nepheline (KNa3Al4Si4O16) was studied in DFT (r2SCAN), where its mean atoms-in-molecules (AIM) basin volume for K equals 19.3 Å^3, its mean atoms-in-molecules (AIM) basin volume for Na equals 9.2 Å^3, its mean atoms-in-molecules (AIM) basin volume for Al equals 3.5 Å^3, its mean atoms-in-molecules (AIM) basin volume for Si equals 2.7 Å^3 and its mean atoms-in-molecules (AIM) basin volume for O equals 18.0 Å^3.

MgAgSn (I4/mmm) was studied in DFT (r2SCAN), where its mean atoms-in-molecules (AIM) basin volume for Mg equals 6.6 Å^3, its mean atoms-in-molecules (AIM) basin volume for Ag equals 24.5 Å^3 and its mean atoms-in-molecules (AIM) basin volume for Sn equals 33.9 Å^3.

Within DFT (r2SCAN), Li6ZnBr8 (Fm-3m) is found to have a Zn–Br nearest-neighbor distance of 2.63 Å and a Li–Br nearest-neighbor distance of 2.73 Å.

Ba3InSn2O9 (P-3m1) was studied in DFT (r2SCAN), where its Ba 5p electron count per atom (filled states) equals 5.9, its DOS-weighted average of E − EF over occupied Ba 5p states equals -10.29 eV, its In 5s electron count per atom (filled states) equals 0.5, its DOS-weighted average of E − EF over occupied In 5s states equals -5.42 eV, its In 5p electron count per atom (filled states) equals 0.7 and its DOS-weighted average of E − EF over occupied In 5p states equals -3.11 eV.

Within DFT (r2SCAN), Sr4Zn3Al (Pmm2) is found to have a volume per atom of 31.9 Å³/atom.

Within DFT (r2SCAN), NbRhPtCu (I-4m2) is found to have an interband imaginary permittivity ε″ at 3 eV of 25 and an interband imaginary permittivity ε″ at 5 eV of 8.8.

Within DFT (r2SCAN), La4CS3 (P2/c) is found to have a second-order elastic constant C44 of 63.1 GPa, a second-order elastic constant C55 of 63.5 GPa, a second-order elastic constant C66 of 47.5 GPa, a second-order elastic constant C15 of -21.6 GPa, a second-order elastic constant C25 of 20.0 GPa and a second-order elastic constant C35 of -1.0 GPa.

Within DFT (r2SCAN), Ni10Ga6B (P-31m) is found to have a PDOS(EF) of nickel 3d orbitals per eV per atom of Ni of 0.43, a PDOS(EF) of gallium 4s orbitals per eV per atom of Ga of 0.035, a PDOS(EF) of gallium 4p orbitals per eV per atom of Ga of 0.24 and a PDOS(EF) of boron 2p orbitals per eV per atom of B of 0.18.